Simulation summary

electron-impact dissociative attachment of CHI$_2$ gas forming CI$_2$ and H⁻ / B2GP-PLYP-D3(BJ)//ωB97X-D3(BJ) (remark: not checked against measurements) / thermochemical threshold energy at 0 K 3.34 eV